According to r2SCAN+rVV10, an F atom (bonded to 2 Hf of the surface; one of 3 alike) of reacted NF3 (split into N (on O) and 3 × F (on Hf)) on bare monoclinic HfO2(001) (coverage 0.95 per nm²) (remark: the surface is metastable, as it has a lower form; other products may be lower) has a closest F–Hf contact distance to the surface of 2.09 angstrom, a longest F–Hf bond length to the surface of 2.11 angstrom and a height z (z = 0 at the top heavy atom of the adsorbate-free surface) of 0.3 angstrom.